Simulation summary

Calculations on MgAg2Al2 (C2/m, monoclinic) (4.5 GPa) with r²SCAN yield a first-shell Ag bond distance (max.) of 2.990 angstrom and a relative volume change of -4.853 %.
Calculations on YAgSSe (Cmm2, orthorhombic) (+1.5% uniaxial strain parallel to [010]) with r²SCAN yield a first-shell Ag bond distance (max.) of 2.687 angstrom and a mean lateral strain ε_lat of -0.441 %.
Calculations on Ca6PtAg (Amm2, orthorhombic) (+1.5% uniaxial strain parallel to [010]) with r²SCAN yield a first-shell Ag bond distance (max.) of 3.329 angstrom and a mean lateral strain ε_lat of -0.623 %.
Calculations on AgTlSe (Pnma, orthorhombic) (biaxial ε∥ = -0.8%, (010) plane) with HSE yield a first-shell Ag bond distance (max.) of 2.973 angstrom and an ε⊥ (normal to the (010) plane) of 0.875 %.
With r²SCAN, we obtain for Ag4AuSn (C2, monoclinic) (-1.2% uniaxial strain parallel to [001]) a first-shell Ag bond distance (max.) of 3.005 angstrom and a mean lateral strain ε_lat of 0.459 %.
Calculations on AgAuS2 (C2/m, monoclinic) (+2% uniaxial strain parallel to [100]) with r2SCAN+D3(BJ) yield a first-shell Ag bond distance (max.) of 2.439 angstrom and a mean lateral strain ε_lat of -0.467 %.
With r²SCAN, we obtain for BaCaIrAgN (Imma, orthorhombic) (biaxial ε∥ = +1%, (001) plane) a first-shell Ag bond distance (max.) of 3.325 angstrom and an ε⊥ (normal to the (001) plane) of -0.920 %.
Calculations on Au3Ag2 (C2/m, monoclinic) (2 GPa) with r²SCAN yield a first-shell Ag bond distance (max.) of 2.908 angstrom and a relative volume change of -1.451 %.
With r²SCAN, we obtain for TiAg (Pmma) (+1.2% biaxial strain in the (010) plane) a first-shell Ag bond distance (max.) of 2.944 angstrom and an ε⊥ (normal to the (010) plane) of -1.302 %.
Calculations on CsAgAsCl6 (C2, monoclinic) (+0.5% uniaxial strain parallel to [001]) with r²SCAN yield a first-shell Ag bond distance (max.) of 2.497 angstrom.
With HSE, we obtain for Ag2ZnSiS4 (Pc, monoclinic) (-3% uniaxial strain parallel to [001]) a first-shell Ag bond distance (max.) of 2.609 angstrom and a mean lateral strain ε_lat of 1.054 %.